We ran r²SCAN on Ba$_{3}$CaPt (space group P4$_{1}$) and found that its field gradient Vzz (Pt) is -8.61 ×10²¹ V/m² and its field gradient's asymmetry (Pt) is 0.81. When Zr$_{2}$MnIr$_{3}$ (space group R-3m) is calculated with r²SCAN, the field gradient Vzz (Ir) is -20.8 ×10²¹ V/m², the field gradient's asymmetry (Ir) is 0.32, the quadrupole coupling size (Ir) is 410 MHz and the highest NQR line (Ir) is 209 MHz. We ran r²SCAN on Sc$_{3}$Rh$_{2}$Ir (space group P-3m1) and found that its field gradient Vzz (Ir) is 0.48 ×10²¹ V/m², its field gradient's asymmetry (Ir) is 0.00, its quadrupole coupling size (Ir) is 9.51 MHz and its highest NQR line (Ir) is 4.76 MHz. When RbHgICl$_{2}$ (space group Pmmn) is calculated with r2SCAN+rVV10, the field gradient Vzz (Hg) is 42.6 ×10²¹ V/m² and the field gradient's asymmetry (Hg) is 0.66.